compound, case, functional, remark, quadrupole coupling C_Q of ¹⁷O [MHz]
"a-InGaZnO4 (low density, 5.53 g/cc)", "O atom (bonded to 2 In and 2 Zn; 3.96 Å from the defect) at interstitial H (charge +1; as a hydroxyl; nearest metals In at 2.6 Å, In at 2.6 Å, Ga at 2.8 Å, Zn at 3.1 Å and In at 3.1 Å)", HSE06 on r2SCAN geometries, such values missed their lab check; a learned potential made the glass; includes a lasting rearrangement of the glass, 2.22